r²SCAN+rVV10 run on bare A face of GaAs(111) reconstructed with 2×2 periodicity, reaction AsH2C(CH3)3(g) → AsHC(CH3)3* + H* (dissociative adsorption; AsHC(CH3)3 goes to the Ga atom and H to the As atom) at two bonded surface atoms (bare Ga and bare As), 1.66 nm² slab cell finished: R(As-Ga) in the transition-state geometry, new bond = 2.49 Å, R(H-As) in the transition-state geometry, new bond = 1.75 Å, d(As–H) at the TS (bond cleaved) = 1.90 Å, minimum possible magnitude of the imaginary frequency at the saddle point = 760 cm⁻¹